First-principles data

Sn-119 Moessbauer spectrometry of Ir₃Sn₂Sr (P6/mmm, No. 191) was studied in r2SCAN, where its Sn Mössbauer isomer shift with respect to CaSnO₃ or SnO₂ equals 1.44 mm/s, its Sn quadrupole splitting equals 1.14 mm/s, its Vzz(Sn) equals -13.8 ×10²¹ V/m² and its ηQ(Sn) equals 0.00.
Within r2SCAN, Sn-119 Moessbauer spectrometry of Au₄La₂SnZn₃ (P-4m2, No. 115) is found to have a Sn Mössbauer isomer shift with respect to CaSnO₃ or SnO₂ of 1.74 mm/s, a Sn quadrupole splitting of 0.57 mm/s, a Vzz(Sn) of -6.85 ×10²¹ V/m² and a ηQ(Sn) of 0.00.
Sn-119 Moessbauer spectrometry of Au₃SnSr₄ (Pmm2, No. 25) was studied in r2SCAN, where its Sn Mössbauer isomer shift with respect to CaSnO₃ or SnO₂ equals 2.07 mm/s, its Sn quadrupole splitting equals -0.53 mm/s, its Vzz(Sn) equals 6.16 ×10²¹ V/m² and its ηQ(Sn) equals 0.47.
Within r2SCAN, the 119Sn Mössbauer spectrum of SrRh2SnP (P4/nmm) is found to have a Sn Mössbauer isomer shift with respect to CaSnO₃ or SnO₂ of 1.70 mm/s, a Sn quadrupole splitting of 1.08 mm/s, a Vzz(Sn) of -13.1 ×10²¹ V/m² and a ηQ(Sn) of 0.00.
Within r2SCAN, Sn-119 Moessbauer spectrometry of ScSn (I4₁/amd, No. 141) is found to have a Sn Mössbauer isomer shift with respect to CaSnO₃ or SnO₂ of 1.96 mm/s, a Sn quadrupole splitting of -1.92 mm/s, a Vzz(Sn) of 23.2 ×10²¹ V/m² and a ηQ(Sn) of 0.00.
Sn-119 Moessbauer spectrometry of Al₂Ir₂RhSnY₃ (Amm2, No. 38) was studied in r2SCAN, where its Sn Mössbauer isomer shift with respect to CaSnO₃ or SnO₂ equals 1.68 mm/s, its Sn quadrupole splitting equals 0.43 mm/s, its Vzz(Sn) equals -5.11 ×10²¹ V/m² and its ηQ(Sn) equals 0.14.
Sn-119 Moessbauer spectrometry of Cl₈Sn₂TlY (P-1, No. 2) was studied in r2SCAN+rVV10, where its Sn Mössbauer isomer shift with respect to CaSnO₃ or SnO₂ equals 3.95 mm/s, its Sn quadrupole splitting equals 1.19 mm/s, its Vzz(Sn) equals -14.3 ×10²¹ V/m² and its ηQ(Sn) equals 0.18.
Sn-119 Moessbauer spectrometry of AmCrEuO₆Sn (F-43m, No. 216) was studied in r2SCAN, where its Sn Mössbauer isomer shift with respect to CaSnO₃ or SnO₂ equals -0.07 mm/s, its Sn quadrupole splitting equals 0.08 mm/s, its Vzz(Sn) equals -0.96 ×10²¹ V/m² and its ηQ(Sn) equals 0.00.
Sn-119 Moessbauer spectrometry of AsSnY₂ (Cmcm, No. 63) was studied in r2SCAN+rVV10, where its Sn Mössbauer isomer shift with respect to CaSnO₃ or SnO₂ equals 1.91 mm/s, its Sn quadrupole splitting equals 1.49 mm/s, its Vzz(Sn) equals -17.0 ×10²¹ V/m² and its ηQ(Sn) equals 0.59.
Sn-119 Moessbauer spectrometry of Ag₂Se₃Sn (Imm2, No. 44) was studied in r2SCAN+rVV10, where its Sn Mössbauer isomer shift with respect to CaSnO₃ or SnO₂ equals 1.82 mm/s, its Sn quadrupole splitting equals 1.06 mm/s, its Vzz(Sn) equals -12.5 ×10²¹ V/m² and its ηQ(Sn) equals 0.42.
Within r2SCAN, the 119Sn Mössbauer spectrum of RhPtSn2 (P-3m1) is found to have a Sn Mössbauer isomer shift with respect to CaSnO₃ or SnO₂ of 1.76 mm/s, a Sn quadrupole splitting of -0.58 mm/s, a Vzz(Sn) of 7.01 ×10²¹ V/m² and a ηQ(Sn) of 0.00.
Within r2SCAN, the 119Sn Mössbauer spectrum of CaAu10Sn (Pmmm) is found to have a Sn Mössbauer isomer shift with respect to CaSnO₃ or SnO₂ of 3.30 mm/s, a Sn quadrupole splitting of -0.67 mm/s, a Vzz(Sn) of 8.01 ×10²¹ V/m² and a ηQ(Sn) of 0.25.
Sn-119 Moessbauer spectrometry of Pd₂Sn₂Sr (I4/mmm, No. 139) was studied in r2SCAN, where its Sn Mössbauer isomer shift with respect to CaSnO₃ or SnO₂ equals 1.88 mm/s, its Sn quadrupole splitting equals -0.82 mm/s, its Vzz(Sn) equals 9.92 ×10²¹ V/m² and its ηQ(Sn) equals 0.00.
Within r2SCAN, the 119Sn Mössbauer spectrum of Ba3PdSn2O9 (P-3m1) is found to have a Sn Mössbauer isomer shift with respect to CaSnO₃ or SnO₂ of 0.06 mm/s, a Sn quadrupole splitting of -0.01 mm/s, a Vzz(Sn) of 0.107 ×10²¹ V/m² and a ηQ(Sn) of 0.00.
Within r2SCAN, Sn-119 Moessbauer spectrometry of La₃NiPd₂Sn₃ (P-62m, No. 189) is found to have a Sn Mössbauer isomer shift with respect to CaSnO₃ or SnO₂ of 1.84 mm/s, a Sn quadrupole splitting of -0.76 mm/s, a Vzz(Sn) of 9.12 ×10²¹ V/m² and a ηQ(Sn) of 0.04.
Sn-119 Moessbauer spectrometry of F₆MnSn₂ (C2/c, No. 15) was studied in r2SCAN+rVV10, where its Sn Mössbauer isomer shift with respect to CaSnO₃ or SnO₂ equals 3.89 mm/s, its Sn quadrupole splitting equals 1.36 mm/s, its Vzz(Sn) equals -15.6 ×10²¹ V/m² and its ηQ(Sn) equals 0.57.
Within r2SCAN, the 119Sn Mössbauer spectrum of Zr2AgSn (P4/mmm) is found to have a Sn Mössbauer isomer shift with respect to CaSnO₃ or SnO₂ of 1.69 mm/s, a Sn quadrupole splitting of 0.87 mm/s, a Vzz(Sn) of -10.6 ×10²¹ V/m² and a ηQ(Sn) of 0.00.
Within r2SCAN+rVV10, Sn-119 Moessbauer spectrometry of Br₃H₃SSn (Pmc2₁, No. 26) is found to have a Sn Mössbauer isomer shift with respect to CaSnO₃ or SnO₂ of 4.01 mm/s, a Sn quadrupole splitting of 0.23 mm/s, a Vzz(Sn) of -2.81 ×10²¹ V/m² and a ηQ(Sn) of 0.10.
Sn-119 Moessbauer spectrometry of InPt₆Sn (P4/mmm, No. 123) was studied in r2SCAN, where its Sn Mössbauer isomer shift with respect to CaSnO₃ or SnO₂ equals 1.45 mm/s, its Sn quadrupole splitting equals 0.02 mm/s, its Vzz(Sn) equals -0.26 ×10²¹ V/m² and its ηQ(Sn) equals 0.00.
Within r2SCAN, Sn-119 Moessbauer spectrometry of B₃Mn₈Sn₂ (Pmmn, No. 59) is found to have a Sn Mössbauer isomer shift with respect to CaSnO₃ or SnO₂ of 1.70 mm/s, a Sn quadrupole splitting of -1.27 mm/s, a Vzz(Sn) of 15.0 ×10²¹ V/m² and a ηQ(Sn) of 0.37.
Sn-119 Moessbauer spectrometry of AuLa₃S₇Sn (P6₃, No. 173) was studied in r2SCAN, where its Sn Mössbauer isomer shift with respect to CaSnO₃ or SnO₂ equals 1.33 mm/s, its Sn quadrupole splitting equals 0.32 mm/s, its Vzz(Sn) equals -3.91 ×10²¹ V/m² and its ηQ(Sn) equals 0.00.
Within r2SCAN, Sn-119 Moessbauer spectrometry of AgPd₁₄Sn (P4/mmm, No. 123) is found to have a Sn Mössbauer isomer shift with respect to CaSnO₃ or SnO₂ of 1.44 mm/s, a Sn quadrupole splitting of 0.11 mm/s, a Vzz(Sn) of -1.34 ×10²¹ V/m² and a ηQ(Sn) of 0.00.
Within r2SCAN+rVV10, the 119Sn Mössbauer spectrum of Ba2SnSbSe5 (Cmc21) is found to have a Sn Mössbauer isomer shift with respect to CaSnO₃ or SnO₂ of 2.38 mm/s, a Sn quadrupole splitting of 0.81 mm/s, a Vzz(Sn) of -8.63 ×10²¹ V/m² and a ηQ(Sn) of 0.90.
Within r2SCAN, Sn-119 Moessbauer spectrometry of CuS₄SnV (Imma, No. 74) is found to have a Sn Mössbauer isomer shift with respect to CaSnO₃ or SnO₂ of 1.44 mm/s, a Sn quadrupole splitting of 0.11 mm/s, a Vzz(Sn) of -1.26 ×10²¹ V/m² and a ηQ(Sn) of 0.27.
Sn-119 Moessbauer spectrometry of CaO₄Rb₂Sn (I-4, No. 82) was studied in r2SCAN, where its Sn Mössbauer isomer shift with respect to CaSnO₃ or SnO₂ equals 0.56 mm/s, its Sn quadrupole splitting equals -0.48 mm/s, its Vzz(Sn) equals 5.82 ×10²¹ V/m² and its ηQ(Sn) equals 0.00.
Within r2SCAN+rVV10, Sn-119 Moessbauer spectrometry of Ba₂BiSnTe₅ (Cmc2₁, No. 36) is found to have a Sn Mössbauer isomer shift with respect to CaSnO₃ or SnO₂ of 2.72 mm/s, a Sn quadrupole splitting of 0.77 mm/s, a Vzz(Sn) of -8.18 ×10²¹ V/m² and a ηQ(Sn) of 0.93.
The 119Sn Mössbauer spectrum of C3H10Br3NSn (P21) was studied in r2SCAN+rVV10, where its Sn Mössbauer isomer shift with respect to CaSnO₃ or SnO₂ equals 3.50 mm/s, its Sn quadrupole splitting equals 1.05 mm/s, its Vzz(Sn) equals -12.7 ×10²¹ V/m² and its ηQ(Sn) equals 0.12.
The 119Sn Mössbauer spectrum of HfZrSnC (P63mc) was studied in r2SCAN, where its Sn Mössbauer isomer shift with respect to CaSnO₃ or SnO₂ equals 2.04 mm/s, its Sn quadrupole splitting equals 2.48 mm/s, its Vzz(Sn) equals -29.9 ×10²¹ V/m² and its ηQ(Sn) equals 0.00.
Within r2SCAN+rVV10, Sn-119 Moessbauer spectrometry of Ba₂SnTe₄ (P2₁/m, No. 11) is found to have a Sn Mössbauer isomer shift with respect to CaSnO₃ or SnO₂ of 1.73 mm/s, a Sn quadrupole splitting of -0.20 mm/s, a Vzz(Sn) of 2.37 ×10²¹ V/m² and a ηQ(Sn) of 0.11.
Sn-119 Moessbauer spectrometry of Hf₂Sn (Cmmm, No. 65) was studied in r2SCAN, where its Sn Mössbauer isomer shift with respect to CaSnO₃ or SnO₂ equals 1.55 mm/s, its Sn quadrupole splitting equals -0.54 mm/s, its Vzz(Sn) equals 5.73 ×10²¹ V/m² and its ηQ(Sn) equals 0.90.
Sn-119 Moessbauer spectrometry of IrSc₆Sn₂ (P-62m, No. 189) was studied in r2SCAN, where its Sn Mössbauer isomer shift with respect to CaSnO₃ or SnO₂ equals 1.78 mm/s, its Sn quadrupole splitting equals -0.89 mm/s, its Vzz(Sn) equals 10.7 ×10²¹ V/m² and its ηQ(Sn) equals 0.00.
Within r2SCAN, Sn-119 Moessbauer spectrometry of LaRu₂Sn₂ (I4/mmm, No. 139) is found to have a Sn Mössbauer isomer shift with respect to CaSnO₃ or SnO₂ of 1.66 mm/s, a Sn quadrupole splitting of -1.00 mm/s, a Vzz(Sn) of 12.0 ×10²¹ V/m² and a ηQ(Sn) of 0.00.